Computed values

[r2SCAN] cubic AlOs (Pm-3m), one Br atom captured by the Al monovacancy (remark: not checked against measurements; the small cell strains the interstitial, raising its energy; the lone vacancy reconstructs, with one Os atom moved from its own site to a site of Al): log₁₀(N_vac/N_host) for a trapped Br fraction of 0.5 at T = 100 °C = -79.6, log₁₀(N_vac/N_host) for a trapped Br fraction of 0.5 at T = 400 °C = -44.1, log₁₀(N_vac/N_host) for a trapped Br fraction of 0.5 at T = 800 °C = -27.6